Formula, Space group, Theory, Formation energy [eV per atom]
Ga5In2P7, R3m, DFT (PBEsol), -0.32
Ag2AcBSe2S2, C2, DFT (PBEsol), -0.81